{"compound": "H-terminated Si(100)-(2×1), one H per surface dimer atom", "system": "reaction Ge2H6 → GeH2(GeH3)* + H* (opening one of the surface's Si-Si bonds), simulation cell cross-section 1.18 nm²", "method": "r2SCAN+rVV10", "dTS(Ge–Si) of the bond formed in the reaction [Å]": 2.77, "dTS(H–Si) of the bond formed in the reaction [Å]": 2.22, "dTS(Ge–H) of the bond cleaved in the reaction [Å]": 1.85, "Si-Si separation in the transition state, bond broken in the reaction [Å]": 3.09, "lower bound on the saddle-point imaginary frequency [1/cm]": 908, "ZPE(TS) − ZPE(separated reactants) [eV]": -0.05}